{"compound": "ZrN(100) (Fm3̄m) on FeF₂(001) (P4₂/mnm)", "method": "r2SCAN+rVV10", "remark": "this method failed a lab check: work of separation", "work of separation W_sep [J/m2]": 1.99}